Simulation summary

crystal, symmetry, system, theory, remark, result
V_O defect in the interface region of SiO2 on GaN(1-100), -, "3.5 Å into the amorphous SiO2 from interface 2, at a site bonded to 2 Si", DFT-HSE06, one site in one model; this method missed its lab check, U_eff (q = +1) -1.09 eV
HfO2, Pca21, "Zr on Hf's site, in its lowest form at each charge", DFT-r2SCAN, the supercell may bias an open shell's anisotropy; not checked against measurements, "strain derivative of the defect formation energy, dE_f/dε, for biaxial tension in the (001) plane, q = -1, EF at the VBM -60 meV/%; rate of change of formation energy with axial tensile strain, stress applied along [100] only, charge -1, electron chemical potential at the valence band maximum 12 meV/%"
O at the (11-22)[1-100] symmetric tilt grain boundary in hcp Ru, -, one solute atom per 0.95 nm², DFT-PBEsol, only its sign in r2SCAN was checked against measurements, "Rice-Wang change in work of separation per solute atom, solute at its most stable site on either fracture surface (negative if embrittling) -3.77 eV"
atomic oxygen adsorbed on iridium (111) with fluorine preadsorbed at 13.6 atoms/nm², -, 1.03 nm² cell, rev-vdW-DF2, -, shortest O–Ir bond length between adsorbate and surface 1.94 Å
"polar orthorhombic HfO2 whose cation sites are 6.25% Gd and 3.12% Ti, with 1.56% of the O sites vacant to compensate", -, "stress-free, one quasi-random Hf29Gd2TiO63 cell", DFT (LDA), not checked against measurements, bulk modulus (Voigt–Reuss–Hill average) 231 GPa; GH 107 GPa
reduced-density amorphous InGaZnO4 (ρ = 5.24 g cm⁻³), -, "O atom (bonded to 1 Ga and 2 Zn at 1.81 to 1.98 Å), defect-free, quenched sample 6", LAK on r2SCAN geometries, such values missed their lab check; a learned potential made the glass, ¹⁷O quadrupole coupling C_Q (eQV_zz/h) 4.89 MHz
single H atom inserted into amorphous Cu50Zr50, -, "in one cell, at the most stable site, with nearby atoms Zr 2.04, Zr 2.08, Zr 2.11, Zr 2.11 Å away", DFT-r2SCAN, a learned potential made the glass, Bader charge on H -0.79 e; approximate partial atomic volume of hydrogen 1.7 Å3; change in the cell's magnetic moment on adding H -0.06 μB; maximum host-atom displacement d_max (found for zirconium) 0.09 Å
amorphous SiO2 surface bearing 4.1 OH groups per nm², -, "reaction O-H* + O-Si(SiCl3)Cl2* → (O)2Si(SiCl3)Cl* + HCl (later ligand exchange; following O-H* + Si2Cl6 → O-Si(SiCl3)Cl2* + HCl; the grafted Si is bonded to one O of the surface; SiCl3 = trichlorosilyl), 1.45 nm² cell", rev-vdW-DF2//r2SCAN+rVV10, not checked against measurements; may be largely strain; one patch of a glass that a learned potential made, reaction energy to the separated products 0.94 eV; pre-desorption reaction energy (to adsorbed products) 0.67 eV; desorption energy E_des (gaseous product) 0.27 eV
the gas-phase protolysis TiBr4 + CH3CH(CH3)OH → Ti(CH3CH(CH3)O)Br3 + HBr, -, -, ωB97X-D3(BJ), -, ΔS of reaction at 1 bar and 298 K -5.9 J/(mol K); zero-point energy correction to the reaction enthalpy -11.5 kJ mol⁻¹
gaseous BCl3(NH3), -, name: amminetrichloroboron, ωB97M-V//ωB97X-D3(BJ), not checked against measurements, vertical IE 10.51 eV; AIE 10.02 eV
polar o-HfO2 co-doped with cation-site Nb (6.25%) and anion-site N (3.12%), -, "stress-free, one quasi-random Hf30Nb2O62N2 cell, uniform polarization reversal through the tetragonal structure", r2SCAN+rVV10, this method missed its lab check; the tetragonal structure is distorted; real films switch at far lower fields, "homogeneous-switching coercive field from the path's steepest slope, forward 17.1 MV/cm; intrinsic Ec from the steepest slope of the path (backward) 19.8 MV/cm"
diamond (carbon), -, "N_{C}-V_{C} complex, charge -1, spin 1, about C3v symmetry, nucleus: C with 4 C at 1.53 to 1.55 Å, 2.44 Å from the atom with the most spin, mean of 3 alike", DFT-HSE06, -, ¹³C isotropic hyperfine parameter a_iso 13.7 MHz; ¹³C anisotropic hyperfine parameter b (A∥ = a + 2b) 1.78 MHz; net unpaired spin inside the atomic Voronoi polyhedron 0.027 electrons; site-projected net spin of s character (PAW sphere) 0.004 electrons; p contribution to the site's PAW-sphere spin magnetisation 0.017 electrons
surface reaction SiH2Cl2* → SiHCl2* + H* on the Ni-terminated δ-Ni2Si(100) surface (axes b < a < c), -, -, rev-vdW-DF2, it probably has a faster way to split, "transition-state Si–H bond length for the bond being broken 2.07 Å; magnitude of the imaginary vibrational wavenumber at the saddle point, slab kept rigid 454 cm-1; Bader charge on the adsorbate in the transition state (net) -0.11 e; ΔE_ZPE‡ for the forward reaction -0.05 eV"
the gas-phase reaction Mo(MeCp)(CO)2(NO) + NH3 → Mo(NH2)(CO)2(NO) + MeCpH, -, -, CCSD(T)//PBE0-D3(BJ), not checked against measurements; the saddle lies below the separated products; the barrier from the reactants' complex may be much higher, one-step activation enthalpy at 298 K relative to the separated reactants 159.1 kJ mol⁻¹
the gas-phase ion-pair formation e⁻ + RuH(CO)3 → RuH(CO)2⁻ + CO⁺ + e⁻, -, -, ωB97M-V//ωB97X-D3(BJ), "not checked against measurements; unsure, as CCSD(T) disagrees", thermochemical threshold at 0 K 14.19 eV
gaseous MoO(BCl2O)Br2Cl, -, -, ωB97X-D3(BJ), -, μ_tot 0.34 D
the aqueous cleavage of the In-O bond of [In(OH)3-OSi(OH)3]⁻ (a cluster model of a silicate of In) by HCl, -, "3 further explicit waters, etchant at 1 mol/L, its parts already together, a path on which the metal first binds the new group", ωB97M-V/SMD//B3LYP-D4, "this method missed its lab check; includes the metal's uptake of water; the metal may hold too few waters; forms with a further bridge, which can be much lower, were left out", "G(reactant complex) − G(separated reactants) at 25 °C -55.5 kJ mol⁻¹; G_rel of the 1st TS (forming In–Cl bond, 25 °C, zero at separated reactants) -47.5 kJ mol⁻¹; Gibbs energy change at 25 °C from the separated reactants to the first intermediate (bond uncleaved, metal bearing a new group other than water) -73.7 kJ mol⁻¹; G(TS2, 2 H transfers) − G(separated reactants) at 25 °C -37.7 kJ mol⁻¹; ΔG(IM2) relative to isolated reactants (bond unbroken, new metal-bound group other than H₂O, T = 25 °C) -59.0 kJ mol⁻¹; relative Gibbs energy of TS3 (In-O scission, 25 °C, separated reactants = 0) -51.7 kJ mol⁻¹"
amorphous oxide of In and Zn in the atomic ratio 2:1, -, "Zn atom (neighbours O at 1.93, 2.02 and 2.03 Å; H at 1.63 Å; nearest metal Zn at 2.88 Å; 1.63 Å from the defect) at interstitial H (charge -1; as H on metal; nearest metals Zn at 1.6 Å, In at 2.1 Å, In at 3.1 Å, In at 3.6 Å and Zn at 3.6 Å)", HSE06 on r2SCAN geometries, such values missed their lab check; a learned potential made the glass; usually not the lowest form at this charge, nuclear quadrupole coupling constant C_Q of ⁶⁷Zn 20.6 MHz; EFG tensor asymmetry 0.50
4H-SiC, P63mc, "B on C's site next to O on C's site, 4H polytype, charge -1, on the C site with 4 Si at 1.89 Å", DFT-r2SCAN, such values missed their lab check; the frozen core may make Si's shifts 10 to 20% too large, "ΔEB(Si 2p) w.r.t. perfect bulk (initial-state approx., 1 atom, 1.6 Å from defect center) -1.11 eV; Si 2p binding-energy shift from the defect-free crystal in the initial-state approximation (average of 2 atoms 2.3 Å from the defect center) 0.11 eV; Si 2p binding-energy shift from the defect-free crystal in the initial-state approximation (average of 2 atoms 2.4 Å from the defect center) -1.03 eV; ΔEB(Si 2p) w.r.t. perfect bulk (initial-state approx., 1 atom, 2.9 Å from defect center) -0.31 eV; ΔEB(Si 2p) w.r.t. perfect bulk (initial-state approx., 1 atom, 3.2 Å from defect center) -0.30 eV; ΔEB(Si 2p) w.r.t. perfect bulk (initial-state approx., 1 atom, 3.5 Å from defect center) -0.95 eV"
bare (0001)-oriented cobalt surface, -, "ordered monolayer of the phosphonic acid C12H27O3P (R-PO(OH)2 → RPO3* + H2, R = dodecyl), 3.17 molecules per nm², 1 per cell", BEEF-vdW on rev-vdW-DF2 geometries, not checked against measurements, energy of reaction per attached molecule starting from the unfunctionalised substrate and the gas (negative if downhill) -1.48 eV; bare-substrate work function 5.14 eV
the gas-phase ion-pair formation e⁻ + AsMe2(iPr) → AsMe(iPr)⁺ + CH3⁻ + e⁻, -, -, PBE0-D3(BJ)//ωB97X-D3(BJ), not checked against measurements, thermochemical threshold at 0 K 10.11 eV
RuAl, Pm-3m, "free-standing 1.04 nm thick (100) film, 7 atomic layers, both faces Al-terminated, with 5.6 Cl atoms/nm² adsorbed in an ordered layer on the top face, 300 K, current along [010], by projection on atomic spheres", DFT-r2SCAN, -, proportion of the total ballistic conductance G_bal in atomic plane 6 from the top (a plane of ruthenium) 17.8 %; proportion of the total ballistic conductance G_bal in atomic plane 7 from the top (a plane of aluminum) 1.1 %
bare TiN(100), -, "reaction [C6H6N]* + Mo(NtBu)2(NMe2)2 → NMe2* + [C6H6N]Mo(NtBu)2(NMe2) (Mo(NtBu)2(NMe2)2 = bis(tert-butylimido)bis(dimethylamido)molybdenum) at a full inhibitor layer of aniline (bound by aniline → C6H6N* + ½ H2; 4.5 per nm²), 1.78 nm² cell, gas at 10 Pa", transition-state theory on optB88-vdW//r2SCAN+rVV10, "not checked against measurements; from a constrained structure, not a true saddle; its electronic state is in doubt; with estimated vibrations", log10[k(250 °C)/s⁻¹] for the adsorbed precursor state reacting -49.4
wurtzite-type GaN with scandium substituted on 50% of the cation sites, -, "(0001) film at -2% biaxial strain, one quasi-random Ga24Sc24N48 cell, uniform polarization reversal through the layered hexagonal structure", DFT (LDA), -, switched charge density along c divided by two (Ps) 115.3 μC/cm2